DFT results

With revPBE, we obtain for orthorhombic N₄NbO₂Sc₂Ta (Amm2) (remark: doubtful: it includes the strain energy of another functional's geometry) a formation energy referenced to the Cmmm phases of ScNbN₂O and ScTaN₂O of 0.413 meV atom⁻¹.